| crystal | symmetry | system | theory | remark | defect-induced change in the 4f binding energy of one hafnium atom 2.8 Å from the center of the defect (initial-state model, relative to the perfect crystal) [eV] | defect-induced change in the 4f binding energy of one hafnium atom 3.2 Å from the center of the defect (initial-state model, relative to the perfect crystal) [eV] | defect-induced change in the 4f binding energy of one hafnium atom 4.4 Å from the center of the defect (initial-state model, relative to the perfect crystal) [eV] | defect-induced change in the 4f binding energy of one hafnium atom 5.3 Å from the center of the defect (initial-state model, relative to the perfect crystal) [eV] |
|---|---|---|---|---|---|---|---|---|
| monoclinic HfO2 | P2_1/c | substitutional Lu impurity at the Hf site complexed with a vacant O site, +1 charge state, on the oxygen site with 3 hafnium neighbors between 2.04 and 2.14 Å | r2SCAN | such values missed their lab check, which had only other elements; the frozen core may make Hf's shifts 10 to 20% too large | 0.22 | 0.40 | 0.06 | 0.45 |